Computed values

When orthorhombic BeHF (I2$_{1}$2$_{1}$2$_{1}$) is calculated with LDA (remark: doubtful: it includes the strain energy of another functional's geometry), the enthalpy of mixing ΔH$_{mix}$ from the I-42d end members BeH$_{2}$ and BeF$_{2}$ is 50.64 meV per atom.